DFT results

PBEsol+DMFT predicts that Ni2MnGa (I4/mmm) (at 5 GPa) has a largest lasting moment of a d shell in the paramagnet of 3.280 μB and a largest instantaneous moment of a d shell of 3.482 μB. PBEsol+DMFT gives LaVGeN (P4/nmm) (on the lattice of LaNiGeN) a largest lasting moment of a d shell in the paramagnet of 0.431 μB, a largest instantaneous moment of a d shell of 1.957 μB and a mass enhancement of the quasiparticles of 1.333. PBEsol+DMFT predicts that MoCo7 (Pmmm) has a largest lasting moment of a d shell in the paramagnet of 0.929 μB, a largest instantaneous moment of a d shell of 1.772 μB and a mass enhancement of the quasiparticles of 2.153. PBEsol+DMFT predicts that MnNi6Hg (P4/mmm) has a largest lasting moment of a d shell in the paramagnet of 3.381 μB and a largest instantaneous moment of a d shell of 3.577 μB. PBEsol+DMFT gives HfNi4Zn (F-43m) a largest lasting moment of a d shell in the paramagnet of 0.069 μB, a largest instantaneous moment of a d shell of 1.004 μB and a mass enhancement of the quasiparticles of 1.374. PBEsol+DMFT predicts that ilmenite-type zinc metatitanate (R-3 order with 25% unlike pairs) has a largest lasting moment of a d shell in the paramagnet of 0.000 μB and a largest instantaneous moment of a d shell of 1.171 μB. PBEsol+DMFT gives LaNiSn2 (Cmcm) a largest lasting moment of a d shell in the paramagnet of 0.058 μB, a largest instantaneous moment of a d shell of 0.954 μB and a mass enhancement of the quasiparticles of 1.125. PBEsol+DMFT predicts that SrFeRuO6 (P312) has a largest lasting moment of a d shell in the paramagnet of 2.890 μB and a largest instantaneous moment of a d shell of 3.136 μB. PBEsol+DMFT predicts that MnFe (P-3m1) has a largest lasting moment of a d shell in the paramagnet of 0.425 μB, a largest instantaneous moment of a d shell of 2.107 μB and a mass enhancement of the quasiparticles of 1.537. PBEsol+DMFT gives VSnS3Se (P3m1) a largest lasting moment of a d shell in the paramagnet of 0.736 μB, a largest instantaneous moment of a d shell of 1.915 μB and a mass enhancement of the quasiparticles of 1.635. PBEsol+DMFT gives Ru2NiSn3 (Cmmm) a largest lasting moment of a d shell in the paramagnet of 0.135 μB, a largest instantaneous moment of a d shell of 1.443 μB and a mass enhancement of the quasiparticles of 1.209. PBEsol+DMFT gives Ti2ReIr2CoAl2 (P-4m2) a largest lasting moment of a d shell in the paramagnet of 0.290 μB, a largest instantaneous moment of a d shell of 1.524 μB and a mass enhancement of the quasiparticles of 1.374. PBEsol+DMFT gives CrAu2 (I4/mmm) a largest lasting moment of a d shell in the paramagnet of 4.259 μB and a largest instantaneous moment of a d shell of 4.356 μB. PBEsol+DMFT predicts that Mg5MnPt6 (Immm) (remark: not the ground state) has a largest lasting moment of a d shell in the paramagnet of 3.961 μB and a largest instantaneous moment of a d shell of 4.053 μB. PBEsol+DMFT gives Pd3NiSn2Sb6 (R-3) (+0.5% biaxial strain in the (10-10) plane) a largest lasting moment of a d shell in the paramagnet of 0.023 μB, a largest instantaneous moment of a d shell of 0.996 μB and a mass enhancement of the quasiparticles of 1.018. PBEsol+DMFT gives MnCoGe (I4mm) a largest lasting moment of a d shell in the paramagnet of 2.458 μB and a largest instantaneous moment of a d shell of 2.924 μB.